Simulation summary

Te3Se4 (space group C2/m) was studied in vdW-DF3-opt2, where its volume per atom equals 29.8 Å^3/atom. InGaS3 (space group Cmc21) ((010) biaxial strain, ε = +1.2%) was studied in SevenNet-l3i5+D3(BJ) (machine-learned potential), where its volume per atom equals 22.5 Å^3/atom. Within DFT-PBEsol, Cu4Hg2SnGeSe8 (space group Amm2) is found to have a volume per atom of 23.5 Å^3/atom. CaVS3 (space group Pnma) was studied in DFT-PBEsol, where its volume per atom equals 18.2 Å^3/atom.